Simulation summary

SnS$_{2}$ [Fd$\bar{3}$m, No. 227] was studied in PET-MAD-S 1.6 (machine-learned potential), where its volume equals 23.6 Å³ per atom.
Within PBE+D3(BJ), AgO$_{2}$ [Cmcm, No. 63] (in the CuO$_{2}$ lattice) is found to have a density of states within about 0.2 eV of the Fermi level of 0.556 states/eV per atom.